Computed values

Ba2SnGe (Amm2), +2.25% biaxial strain in the (001) plane
functional: r2SCAN meta-GGA
lowest optical phonon at the zone centre (negative if imaginary): 62.72 cm⁻¹

NaFeO6Br (P312), using the NaFeO6I cell parameters
functional: DFT (PBEsol)
remark: without LO-TO splitting
highest zone-center phonon frequency: 665 cm-1

barium metatantalate (P4/mmm)
functional: DFT (PBEsol)
volume: 14 Å³/atom

TlHF2 (R-3m)
functional: HSE06 hybrid DFT
computed band gap: 4.8 eV

BaSF6 (C2)
functional: DFT (PBEsol)
density: 3.651 g/cm³
mean distance to the nearest neighbour: 1.946 Å
β of the conventional cell: 111.9 °

alpha-PbBiVO5, at a pressure of 2.5 GPa
functional: DFT (PBEsol)
remark: without LO-TO splitting
highest zone-center phonon frequency: 855 cm-1

Cs2LiAlCl6 (Fm-3m), at a pressure of 1 GPa
functional: evGW0@r2SCAN
computed band gap: 7.2 eV

Sr2TlTaO6 (C2/m)
functional: r2SCAN meta-GGA
volume: 14 Å³/atom